Computed values

Formula  Space group  Theory  Result  lab value
Al₄GeHfO₁₄Si₂  Cm, monoclinic  WC  computed E_gap 3.8 eV  -
C₂SiTi  P3m1, trigonal  GLLB-SC  computed E_gap 1.9 eV  -
chalcopyrite copper indium selenide  -  DFT-HSE06  computed Eg^dir 0.765 eV  band gap = 1.0 eV (chalcopyrite, 298 K)
ordered Zr₁.₅Ti₀.₅O₃S  Pm, monoclinic  SevenNet-l3i5 (machine-learned potential)  lowest optical-branch frequency at the BZ center (negative for an imaginary mode) -99.70 cm^-1  -